Computed values

CrCo8 in I4/mmm (+2.4% uniaxial strain along [100]) was studied in HLE17, where its average DOS within approximately ±0.2 eV of the Fermi level equals 0.729 states/eV per atom, its spin polarization ratio near the Fermi energy equals -35.32 % and its largest local spin magnetic moment μ_spin equals 3.271 Bohr magnetons. Within WC, tin monosulfide in Pm3̄m is found to have an average DOS within approximately ±0.2 eV of the Fermi level of 0.522 states/eV per atom and a Fermi-surface average of vF of 6.575 10⁵ m/s. Mn₃Co₄Al in Cmmm (ε_biax = +2.25% in the (001) plane) was studied in GAM, where its average DOS within approximately ±0.2 eV of the Fermi level equals 1.139 states/eV per atom, its spin polarization ratio near the Fermi energy equals -17.01 % and its largest local spin magnetic moment μ_spin equals 3.102 Bohr magnetons. Within vdW-DF2, ZnAu₂Ga in P6₃/mmc (P = 10 GPa) is found to have an average DOS within approximately ±0.2 eV of the Fermi level of 0.259 states/eV per atom.